compound	system	method	remark	segregation energy from the tenth atomic layer to the second atomic layer (negative if favourable) [eV]	segregation energy from the tenth atomic layer to the fourth atomic layer (negative if favourable) [eV]	segregation energy from the tenth atomic layer to the sixth atomic layer (negative if favourable) [eV]	segregation energy from the tenth atomic layer to the eighth atomic layer (negative if favourable) [eV]
GaP(001)-(2×2), H-covered	neutral Be atom on Ga's site, one H on each dimer, 1.18 nm² cell	rev-vdW-DF2//r2SCAN+rVV10	r2SCAN+rVV10 missed its lab check; may include the trapping of the dopant's carrier	0.29	-0.14	0.00	-0.03